{"compound": "C8H10CoN4O6S2", "space_group": "P-1", "method": "r2SCAN+rVV10", "Pugh's ratio B/G": 2.37, "compressional wave velocity [km/s]": 5.00, "shear-wave speed c_s [km/s]": 2.59, "average sound velocity [km/s]": 2.90, "Debye temperature θ_D [K]": 405, "minimum lattice thermal conductivity κ_min [W m-1 K-1]": 1.2}
{"compound": "Cr2W6V3", "space_group": "C2/m", "method": "r2SCAN", "electric field gradient V_zz at Cr [×10²¹ V/m²]": 0.64, "EFG asymmetry parameter η at the Cr site": 0.96, "absolute value of eQV_zz/h at the chromium nucleus [MHz]": 2.32, "highest pure quadrupole resonance frequency of chromium [MHz]": 1.32}
{"compound": "Dy2Zn17", "space_group": "R-3m", "method": "r2SCAN", "ρ × λ (worst axis) [×10⁻¹⁶ Ω m²]": 20.0}
{"compound": "AgCuBa2Sb2", "space_group": "P-6m2", "method": "r2SCAN+rVV10", "shear modulus [GPa]": 31.5, "tensile modulus [GPa]": 77.6, "Poisson coefficient": 0.23, "ρ_calc [g/cc]": 6.35, "bulk modulus −V(∂P/∂V) [GPa]": 46.6, "universal anisotropy factor A_U": 0.21}
{"compound": "SnHf5Sb2", "space_group": "I4/mcm", "method": "r2SCAN", "ε_1 at 633 nm": 2.1, "imaginary part of the dielectric function at 633 nm": 18}
{"compound": "CrBaN3", "space_group": "Cmcm", "method": "r2SCAN", "m(Cr) [μB]": 1.17}
{"compound": "N2H8S5", "space_group": "P2_1/c", "method": "r2SCAN", "non-SOC r2SCAN band gap [eV]": 2.36}
{"compound": "CaAg3Al2", "space_group": "Cmmm", "method": "r2SCAN", "wavelength of the reflectance dip [nm]": 460, "reflectivity at the dip [%]": 49}
{"compound": "27R-SiC", "space_group": "R3m", "method": "r2SCAN", "conduction-band density-of-states effective mass [m_e]": 0.98, "effective density of states in the conduction band at 300 K [cm⁻³]": 2.4e+19, "energy of the next conduction band above the lowest one [eV]": 0.30, "valence-band hole effective mass [m_e]": 1.4, "DOS effective mass m*_DOS (holes) [m_e]": 2.3, "hole effective density of states (Nv) at 300 K [cm⁻³]": 8.8e+19, "lab value": "SiC (4H, P63mc): hole mass 1 m_e (300 K)"}
{"compound": "C12H12F6N4Si", "space_group": "P-1", "method": "HSE06", "calculated direct band gap [eV]": 4.54, "calculated band gap in the presence of spin-orbit coupling [eV]": 4.45}
{"compound": "AuNaKP", "space_group": "P2_1/m", "method": "r2SCAN+rVV10", "nearest-neighbour Au–P distance [Å]": 2.41, "nearest-neighbour Na–P distance [Å]": 2.96, "nearest-neighbour K–P distance [Å]": 3.19}
{"compound": "KLiAl2Cl8", "space_group": "R-3", "method": "r2SCAN+rVV10", "valence-band hole effective mass within the ab plane [m_e]": 10, "hole effective mass along c [m_e]": 6.3}